First-principles data

DD-RSH-CAM gives a B-on-O substitution in tetragonal BaTiO3 (P4mm, No. 99) (lattice site of multiplicity 1 and Wyckoff letter b, bonded to 2 Ti, bond lengths averaging 2.05 Å) (remark: the perfect host is probably unstable at 0 K; this charge state isn't settled) a distance between B and its nearest neighbor Ti in the -3 charge state of 1.97 Å and a displacement of B from the lattice site in charge state -3 of 0.14 Å.